At the rev-vdW-DF2 level, atomic I adsorbed on Si-terminated ZrSi2(021) (axes c < a < b) shows a d_min(I–Si), adsorbate I to surface Si of 2.58 Å and a d_min(I–Zr), adsorbate I to surface Zr of 3.03 Å. At the rev-vdW-DF2 level, SiI3OH adsorbate on the silicon-terminated (112) face of tetragonal-phase WSi2 shows a d_min(I–Si), adsorbate I to surface Si of 3.00 Å, an internal O-H bond length of the adsorbate of 0.99 Å, an internal O-Si bond length of the adsorbate of 1.63 Å and a maximum Si-I bond length within the adsorbate of 2.52 Å. At the rev-vdW-DF2 level, atomic I adsorbed on Si-terminated Mo3Si(110) precovered with 8.9 Si per nm² (supercell area of 1.35 nm²) shows a d_min(I–Si), adsorbate I to surface Si of 2.49 Å. At the rev-vdW-DF2 level, cyclo[CH(SiI)CHCHCHCH] adsorbed on Si-terminated IrSi(011) (axes b < a < c) shows a d_min(I–Si), adsorbate I to surface Si of 2.83 Å, a d_min(Si–Ir), adsorbate Si to surface Ir of 2.32 Å, a d_min(C–Ir), adsorbate C to surface Ir of 2.17 Å, a d_min(C–Si), adsorbate C to surface Si of 1.93 Å, an internal I-Si bond length of the adsorbate of 2.64 Å and an internal Si-C bond length of the adsorbate of 1.91 Å. According to rev-vdW-DF2, SiI2/MoSi2(10-11) (hexagonal phase, Si termination) (remark: the surface itself rearranges) has a d_min(I–Si), adsorbate I to surface Si of 2.79 Å, a shortest bond from adsorbate Si to surface Si of 2.38 Å, a d_min(Si–Mo), adsorbate Si to surface Mo of 2.49 Å and a maximum I-Si bond length within the adsorbate of 2.70 Å. According to r²SCAN+rVV10, SiI4 adsorbed on the clean, buckled-dimer Si(100)-p(2×2) surface (non-dissociative adsorption, θ = 0.85 nm⁻²) (remark: at best metastable, as a reacted form is lower in r2SCAN+rVV10) has a d_min(I_ads-Si_surf) of 2.75 Å and a largest I-Si bond length change upon adsorption of 0.109 Å. According to rev-vdW-DF2, surface-bound I atom on Si-terminated NiSi2(111) has a d_min(I–Si), adsorbate I to surface Si of 2.51 Å. According to rev-vdW-DF2, SiI3 on the Si-terminated (111) surface of C54-phase TiSi2 has a d_min(I–Si), adsorbate I to surface Si of 3.06 Å, a d_min(Si–Ti), adsorbate Si to surface Ti of 2.57 Å, a shortest bond from adsorbate Si to surface Si of 2.80 Å and a maximum I-Si bond length within the adsorbate of 2.63 Å.